First-principles data

Formula & Space group & System & Functional & Remark & Formation enthalpy [eV per atom] \\
\hline
HgGeSe & Pmmn & - & optPBE-vdW & doubtful: it relaxed to a cell whose proportions differ from the given one's by over 8% & -0.15 \\
AgCuNb10 & Cmmm & 2 + 2 superlattice & GGA-PBEsol & - & 0.08 \\
TiNi2SiGe & I4mm & 1 + 1 superlattice & RPA@r2SCAN & - & -0.44 \\
SnCaSrBaO & Pmmm & 3 + 3 superlattice & r²SCAN & - & -1.65 \\
InBiP2 & R3m & - & HSE & doubtful: it includes the strain energy of another functional's geometry & 0.18 \\
FeSrO2 & Cmcm & - & HSE & doubtful: it includes the strain energy of another functional's geometry & -2.18 \\
AlAgSe2 & Pmn21 & - & PET-OMat-S (machine-learned potential) & - & -0.53 \\
Ir3PuB2 & P6/mmm & - & GGA-PBEsol & - & -0.60 \\
Hf2YC3 & P-3m1 & - & HSE & doubtful: it includes the strain energy of another functional's geometry & -0.71 \\
MgCa3C & Pm-3m & - & LAK & doubtful: it includes the strain energy of another functional's geometry & 0.18 \\
AlGa2Ni2 & P-3m1 & - & HSE & - & -0.56 \\
TaAgCu2 & I4/mmm & - & SevenNet-0 (machine-learned potential) & - & 0.17 \\
Zn2SnGeAs4 & I-4 & 1 + 1 superlattice & PET-OMAD-S (machine-learned potential) & doubtful: a label or description may not fit the structure that was computed & -0.13 \\
Fe2CoNi4W & P4/mmm & 2 + 2 superlattice & PET-OMat-S (machine-learned potential) & - & -0.03 \\
RuPdBaSi2 & I-4m2 & - & DFT-LDA & - & -0.69 \\
TaNbV4 & F-43m & - & r²SCAN & - & -0.09 \\